First-principles data

r²SCAN+D3(BJ) predicts that the (100) surface of Cu8Al3 (C2/m) (8.0 Å film) has a theoretical Eg of 0.00 eV.
MACE-MPA-0 (machine-learned potential) predicts that a neutral Ba vacancy (site 2 of 2) in Ba3YNb2O9 (P-3m1) (30-atom cell, from the pure elements) has an E_f of 3.03 eV.
DD-RSH-CAM gives substitutional Ag on the vanadium site in high-pressure δ-O5V2 (1 in 8) a theoretical ε(lowest unoccupied) − ε(highest occupied) of 1.555 eV.
PET-OMAD-S (machine-learned potential) predicts that intermetallic Ta4Mo2ZnGa3 (Amm2) has a ΔHf of -0.17 eV atom⁻¹.